Computed values

* cubic YPt3 (111) on a trigonal Sc2C (0001) substrate: r2SCAN+rVV10 work of separation 3.76 J/m², shortest distance across 2.73 Å, contact potential 0.15 eV
* P42/mnm SnO2(100) on P-1 Te3SeO8(001): r2SCAN+rVV10 work of separation 0.35 J/m², shortest distance across 2.16 Å, interface dipole 1.36 eV
* orthorhombic SrHfO3 (001) on a tetragonal Ga2AsP (100) [zincblende (110)] substrate: r2SCAN+rVV10 work of separation 1.29 J/m², shortest distance across 1.92 Å, interface dipole -1.22 eV
* CrB-type NiB (010) on a tetragonal SrGa4 (112) substrate: r2SCAN+rVV10 work of separation 1.91 J/m², shortest distance across 2.37 Å, contact potential 1.32 eV
* cubic Mo3Ga (111) on a cubic PoO2 (111) substrate: r2SCAN+rVV10 (remark: this method failed a lab check: work of separation) work of separation 2.90 J/m²
* Tl (0001)/SrVO3 (110) (cubic perovskite type) interface: r2SCAN+rVV10 work of separation 0.57 J/m², work of adhesion (at most twice the metal's surface energy) 0.57 J/m², contact angle 77 degrees, spacing 2.17 Å
* hexagonal Pd2Si (11-21) on a tetragonal CuAl2 (211) substrate: r2SCAN+rVV10 work of separation 2.76 J/m², shortest distance across 2.35 Å, contact potential 0.82 eV
* C-type Gd2O3 (110) on a zinc-blende ZnTe (110) substrate: r2SCAN+rVV10 work of separation 0.54 J/m², shortest distance across 1.89 Å, interface dipole -1.14 eV
* orthorhombic TiGe2 (010) on a NaCl-type ThGe (100) substrate: r2SCAN+rVV10 work of separation 2.02 J/m², shortest distance across 2.38 Å, contact potential 0.73 eV
* perovskite KMgH3 (110) on a cubic ZnGa2O4 (110) substrate: r2SCAN+rVV10 work of separation 2.10 J/m², shortest distance across 1.64 Å, interface dipole -2.07 eV
* Au (111)/TiN (110) (rock salt type) interface: r2SCAN+rVV10 work of separation 2.32 J/m², work of adhesion (at most twice the metal's surface energy) 2.32 J/m², contact angle 26 degrees, spacing 2.40 Å
* hexagonal Mo2GaC (10-12) on an orthorhombic CrB (010) substrate: r2SCAN+rVV10 work of separation 4.69 J/m², shortest distance across 1.89 Å, contact potential -0.13 eV
* tetragonal AgYTe2 (100) on an orthorhombic LaYO3 (100) substrate: r2SCAN+rVV10 work of separation 0.77 J/m², shortest distance across 2.03 Å, interface dipole 1.45 eV
* trigonal BaZnO2 (01-12) on a tetragonal BaTiO3 (110) substrate: r2SCAN+rVV10 work of separation 2.24 J/m², shortest distance across 1.92 Å, interface dipole -0.69 eV
* AlB2-type ThNi2 (10-11) on a cubic RbH (100) substrate: r2SCAN+rVV10 (remark: this method failed a lab check: work of separation) work of separation 0.67 J/m²
* Os(0001) on ZrO2(001) (tetragonal zirconia structure): r2SCAN+rVV10 (remark: this method failed a lab check: a work of adhesion's change between two substrates) work of separation 1.54 J/m², work of adhesion (at most twice the metal's surface energy) 1.54 J/m², contact angle 125 degrees
* orthorhombic Si2N2O (110) on a tetragonal GeO2 (100) substrate: r2SCAN+rVV10 work of separation 1.30 J/m², shortest distance across 1.70 Å, interface dipole 0.24 eV
* monoclinic CuNbO3 (110) on an orthorhombic CaCl2 (100) substrate: r2SCAN+rVV10 work of separation 0.60 J/m², shortest distance across 2.26 Å, interface dipole -0.87 eV
* hexagonal Ru (0001) on a TiSi2 (111) [Fddd] substrate: r2SCAN+rVV10 work of separation 4.23 J/m², shortest distance across 2.24 Å, contact potential 0.53 eV
* Pd (111)/ZnO (10−10) (wurtzite type) interface: r2SCAN+rVV10 (remark: this method failed a lab check: a work of adhesion's change between two substrates) work of separation 1.71 J/m², work of adhesion (at most twice the metal's surface energy) 1.71 J/m², contact angle 95 degrees
* hexagonal AuSn (10-10) on a C49 ZrSi2 (021) substrate: r2SCAN+rVV10 work of separation 1.60 J/m², shortest distance across 2.40 Å, contact potential -0.55 eV
* P63/mmc Li3As(0001) on F-43m ZnS(110): r2SCAN+rVV10 work of separation 0.60 J/m², shortest distance across 2.24 Å, interface dipole -1.74 eV
* cubic Si (100) on an orthorhombic InPO4 (011) substrate: r2SCAN+rVV10 work of separation 1.98 J/m², shortest distance across 1.68 Å, interface dipole -1.16 eV
* cubic MgAu (111) on a hexagonal FeSn (0001) substrate: r2SCAN+rVV10 work of separation 2.26 J/m², shortest distance across 2.62 Å, contact potential -0.42 eV
* hexagonal PdTe (10-10) on a tetragonal BaHfN2 (001) substrate: r2SCAN+rVV10 (remark: this method failed a lab check: work of separation) work of separation 0.96 J/m²
* hexagonal AuSn (10-11) on a rhombohedral Ti8C5 (01-12) substrate: r2SCAN+rVV10 work of separation 2.55 J/m², shortest distance across 2.27 Å, contact potential 0.69 eV
* orthorhombic Ta3N5 (001) on an orthorhombic K2Se3 (100) substrate: r2SCAN+rVV10 work of separation 0.61 J/m², shortest distance across 2.57 Å, interface dipole -0.37 eV
* rhombohedral Ba3Nb2O8 (0001) on a rhombohedral CaCO3 (0001) substrate: r2SCAN+rVV10 work of separation 1.28 J/m², shortest distance across 2.21 Å, interface dipole -1.20 eV
* orthorhombic IrGe (001) on a cubic LuRh2 (100) substrate: r2SCAN+rVV10 work of separation 3.45 J/m², shortest distance across 2.34 Å, contact potential 1.31 eV
* hexagonal GaN (11-20) on a Ruddlesden-Popper Ca3Ti2O7 (100) substrate: r2SCAN+rVV10 work of separation 2.39 J/m², shortest distance across 2.00 Å, interface dipole 3.47 eV
* R3m GeTe(11-20) on Pbca PdSe2(001): r2SCAN+rVV10 work of separation 0.34 J/m², shortest distance across 3.03 Å, interface dipole -0.13 eV
* orthorhombic Co2Si (001) on a rhombohedral MgCN2 (11-20) substrate: r2SCAN+rVV10 (remark: this method failed a lab check: work of separation) work of separation 0.96 J/m²